Calculated properties

## trigonal Sc2CuGa3 in P3m1
PET-OMat-S (machine-learned potential) results
lowest optical-branch frequency at the BZ center (negative for an imaginary mode): 116.0 cm⁻¹

## orthorhombic MoW2Co in Ama2
MS1 results
theoretical E_g: 0.00 eV

## VP in P-6m2
DFT-r2SCAN results
electron-phonon resistivity at 300 K: 25.3 μΩ cm

## InAl3N3P in Pm, -2.25% biaxial strain in the (001) plane
DFT-r2SCAN results
distance from P to its farthest first-shell neighbor: 2.310 Å
relative change in the (001) interplanar spacing: 1.644 %

## rhombohedral SrMgInZn in R3m, on the lattice of SrMgAgZn
DFT-r2SCAN results
in-plane ρλ product: 15.69 10⁻¹⁶ Ω m²
(ρλ)_c: 20.12 10⁻¹⁶ Ω m²

## monoclinic Cd5HgSe2Te4 in C2
Stillinger-Weber (force field) results
polycrystalline shear wave velocity: 1.850 km s⁻¹
Debye temperature (elastic): 194.2 K

## triclinic Mg3ZnSi4As8 in P1
DFT (LDA) results
effective mass of electrons: 0.12 mₑ

## orthorhombic BaSr2CaO4 in Cmmm, -0.8% biaxial strain in the (001) plane
MS2 results
energy relative to the unstrained structure: 1.358 meV per atom
average in-plane normal stress (+ tensile, − compressive): -1.455 GPa

## orthorhombic Al5P2Sb3 in Imm2
DFT-r2SCAN results
V/N: 25.5 Å3/atom

## tetragonal TaRhNiCu in I-4m2
DFT-PBEsol results
heat of formation: -0.36 eV per atom

## trigonal AgSnGaF6 in P312, -1% biaxial strain in the (11-20) plane
DFT-HSE06 results
theoretical E_g: 4.19 eV

## MgHgBeS3 in Imm2, -1.5% biaxial strain in the (001) plane
DFT-r2SCAN results
V/N: 20.3 Å3/atom